Computed values

| Formula | Space group | Theory | Calculated density [g/cm^3] | Formation energy ΔE_cp relative to the most competing phases [meV per atom] | Electronic density of states at the Fermi level N(E_F) [per eV per atom] |
|---|---|---|---|---|---|
| AlNb3C2 | P63/mmc, no. 194 | rev-vdW-DF2 | 6.81 | -6 | 0.28 |